Simulation summary

Calculations on Xe (Fmmm) with r2SCAN+D3(BJ) yield a calculated energy band gap of 6.82 eV. When Xe (solid, Fm-3m) is measured, the band gap is 9.28 eV (exciton absorption spectrum).
Calculations on V2IrCo (R-3m) with OFR2 (remark: not the ground state; doubtful) yield a magnetic moment of 0.00 μB per atom.
Calculations on Hf5MnRh4 (P4/mmm) with PET-OMat-S (machine-learned potential) yield an average volume per atom of 17.0 A^3/atom.
Calculations on Cd2S3SeSn2 (I4/mmm, no. 139) with rSCAN (remark: doubtful: it includes the strain energy of another functional's geometry) yield a formation energy per atom of -0.52 eV per atom.
Calculations on B2MoO6Sn (R-3, no. 148) with DFT (r2SCAN) yield a density of states within about 0.2 eV of the Fermi energy of 0.279 states/eV per atom, a spin polarization ratio near the Fermi energy of 100 % and a maximum local spin moment of 1.795 Bohr magnetons.
With WC, we obtain for intermetallic Nb8Re (I4/mmm, no. 139) (P = 16 GPa) a density of states within about 0.2 eV of the Fermi energy of 1.016 states/eV per atom.
With PET-OMAD-S (machine-learned potential), we obtain for S2SbSc4 (Cmcm, no. 63) (under biaxial strain of -1.5% in the (001) plane) an elastic strain energy of 3.961 meV atom⁻¹ and a ⟨σ∥⟩ (tension positive) of -2.158 GPa.
Calculations on Rb2SrZn2S4 (rubidium strontium zinc sulfide) (C2/m, no. 12) with DFT (PBEsol) yield a mean Rb-site bond distance (CN = 14) of 3.668 Å.
With DFT (PBEsol), we obtain for FGeKO3Pb (P-6m2, no. 187) a calculated Eg^dir of 2.895 eV.
With DFT (r2SCAN), we obtain for P3SSc4 (Cmmm, no. 65) (+1.6% biaxial strain parallel to (100), zero out-of-plane strain) a nearest-neighbor distance averaged over all atoms of 2.658 Å, a shortest Sc–X distance (X in the first shell) of 2.638 Å and a d_max from Sc to its first coordination shell of 2.716 Å.
With WC, we obtain for Sr2CuPd3P4 (P-4m2) a density of states within about 0.2 eV of the Fermi energy of 0.374 states/eV per atom.
Calculations on TaNbInB (tantalum niobium indium boride) (P-3m1, no. 164) (at the lattice parameters of TaNbInC) with DFT (r2SCAN) yield an elastic stiffness constant C33 of 323.8 GPa, an elastic stiffness constant C44 of 129.5 GPa, a Poisson's ratio from the Hill-averaged bulk and shear moduli of 0.257, a polycrystalline longitudinal elastic wave velocity vl of 5.718 km s⁻¹, a polycrystalline shear wave velocity of 3.272 km s⁻¹ and a θD from elastic constants of 432.5 K.
Calculations on intermetallic Co7Au (Fm-3m, no. 225) (at the lattice parameters of Co7Cu) with revTPSS yield a density of states within about 0.2 eV of the Fermi energy of 1.121 states/eV per atom, a spin polarization ratio near the Fermi energy of -77.92 % and a maximum local spin moment of 1.656 Bohr magnetons.
With rev-vdW-DF2, we obtain for H6NO2P (C2/m, no. 12) a formation energy per atom of 0.37 eV per atom. As measured, H6NO2P (Cmme) has a formation enthalpy of -180 kcal/mol (298 K).
With DFT (PBEsol), we obtain for In2Ga3P5 (Imm2) (remark: without LO-TO splitting) a highest Γ-point phonon frequency of 367 cm⁻¹.
Calculations on HgSnBi2 (Pm-3m) with hybrid DFT (HSE06) yield a calculated energy band gap of 0.00 eV.